harmonic transition-state theory on r2SCAN+rVV10//rev-vdW-DF2 run on the reaction Zr(Cp)* + H* → Zr* + CpH* on Si-terminated ZrSi2(021) (axes c < a < b) (remark: the same calculation in rev-vdW-DF2 missed its lab check on barriers; only an estimate, as no saddle converged) finished: log10(k_f/s⁻¹) at 200 °C, per site at unit coverages = -28.1, log10(k_f/s⁻¹) at 300 °C, per site at unit coverages = -20.9, log10(k_f/s⁻¹) at 400 °C, per site at unit coverages = -15.9, log10 of the backward rate constant in site⁻¹ s⁻¹ at 300 °C and unit coverages = -1.9
harmonic transition-state theory on rev-vdW-DF2 run on reaction Al(Me-amd)(CH3)2* → Al(Me-amd)(CH3)* + CH3* on Co(0001), Me-amd: N,N'-dimethylacetamidinate (remark: this method missed its lab check on barriers; an earlier saddle may be higher; only an estimate, as no saddle converged) finished: log10 k_fwd (s⁻¹) at 200 °C = 9.0, log10 k_fwd (s⁻¹) at 300 °C = 9.5, log10 k_fwd (s⁻¹) at 400 °C = 9.8, log10 of the backward rate constant in site⁻¹ s⁻¹ at 300 °C and unit coverages = 4.5, log10 of the reactive sticking coefficient at 300 °C = 0.0
harmonic transition-state theory on optB88-vdW//rev-vdW-DF2 run on reaction CH3OH* + O* → CH3O* + OH* on the Ru(10-15) surface (remark: the same calculation in rev-vdW-DF2 missed its lab check on barriers; the barrier may be too low, as DFT didn't follow the whole path) finished: log10(k_f/s⁻¹) at 200 °C, per site at unit coverages = 8.5, log10(k_f/s⁻¹) at 300 °C, per site at unit coverages = 9.1, log10(k_f/s⁻¹) at 400 °C, per site at unit coverages = 9.5, log10 of the backward rate constant in site⁻¹ s⁻¹ at 300 °C and unit coverages = 4.9
harmonic transition-state theory on RPBE//rev-vdW-DF2 run on TiSi(210) surface reaction SiHCl2* → SiCl2* + H* (Si-terminated slab, cell edges b < c < a) finished: log10 k_fwd (s⁻¹) at 200 °C = 10.0, log10 k_fwd (s⁻¹) at 300 °C = 10.6, log10 k_fwd (s⁻¹) at 400 °C = 11.0, log10 of the backward rate constant in site⁻¹ s⁻¹ at 300 °C and unit coverages = 12.3
harmonic transition-state theory on rev-vdW-DF2 run on the reaction (CH3)3CNH* → (CH3)3CN* + H* on Mo/N-terminated β-Mo2N(001) (remark: this method missed its lab check on barriers) finished: log10 k_fwd (s⁻¹) at 200 °C = 5.2, log10 k_fwd (s⁻¹) at 300 °C = 6.7, log10 k_fwd (s⁻¹) at 400 °C = 7.7, log10 of the backward rate constant in site⁻¹ s⁻¹ at 300 °C and unit coverages = 1.3
harmonic transition-state theory on rev-vdW-DF2 run on surface step cyclo[CH(SiH)CHCHCHCH]* → cyclo[CH(Si)CHCHCHCH]* + H* on the Si-terminated C54-TiSi2(111) surface (remark: this method missed its lab check on barriers) finished: log10 k_fwd (s⁻¹) at 200 °C = 8.4, log10 k_fwd (s⁻¹) at 300 °C = 9.2, log10 k_fwd (s⁻¹) at 400 °C = 9.8, log10 of the backward rate constant in site⁻¹ s⁻¹ at 300 °C and unit coverages = 10.9
harmonic transition-state theory on rev-vdW-DF2 run on the reaction Al(hfac)I2* → Al(hfac)I* + I* on Al-terminated θ-CuAl2(001), hfac: hexafluoroacetylacetonate (remark: this method missed its lab check on barriers; an adsorbate has partly split; an earlier saddle may be higher) finished: log10 k_fwd (s⁻¹) at 200 °C = 12.5, log10 k_fwd (s⁻¹) at 300 °C = 12.4, log10 k_fwd (s⁻¹) at 400 °C = 12.4
harmonic transition-state theory on r2SCAN+rVV10//rev-vdW-DF2 run on elementary reaction *Al(Me-amd)(CH3)2 → *Al(Me-amd)(CH3) + *CH3 on RhAl(110) (Al/Rh termination), Me-amd: N,N'-dimethylacetamidinate (remark: the same calculation in rev-vdW-DF2 missed its lab check on barriers) finished: log10 k_fwd (s⁻¹) at 200 °C = 11.5, log10 k_fwd (s⁻¹) at 300 °C = 11.7, log10 k_fwd (s⁻¹) at 400 °C = 11.8, log10 of the backward rate constant in site⁻¹ s⁻¹ at 300 °C and unit coverages = 6.7, log10 of the reactive sticking coefficient at 300 °C = 0.0